{"formula": "Ni6Au2Sn7Pb5", "sg": "Pm", "xc": "PET-OMat-S (machine-learned potential)", "polycrystalline transverse sound velocity [km/s]": 1.607, "θ_D^el [K]": 192.6}